Ti3MoN2 (Imm2), (010) surface, 8.3 Å film by DFT-r2SCAN -> mean distance to the nearest neighbour 2.021 Å, distance between the film's outermost nuclei 6.493 Å, shortest distance between two atoms 1.958 Å
WMoTe4 (Pm), sheet, 2 layers by PBE+D3(BJ) -> mean distance to the nearest neighbour 2.740 Å, height between the outermost atoms 10.98 Å, mean spacing of the layers 6.824 Å